FrGdTe2 [R-3m]; r²SCAN+rVV10; conduction-band effective mass 0.54 m₀
NaIn5S8 [F-43m]; r²SCAN; EFG tensor eigenvalue Vzz for Na 0.00 ×10²¹ V/m²
lead potassium sulfate (K2Pb(SO4)2) [R-3m]; r²SCAN; m*_DOS (electrons) 2.5 m₀; effective DOS Nc (T = 300 K) 9.8e+19 cm^-3; splitting between the lowest and second-lowest conduction bands 0.93 eV; effective mass of holes 3.3 m₀; density of states effective mass of holes 9.2 m₀; VB effective density of states at 300 K 7e+20 cm^-3
CaRhAl [Pnma]; r²SCAN; ε′(633 nm) -4.9; Im(ε) at 633 nm 22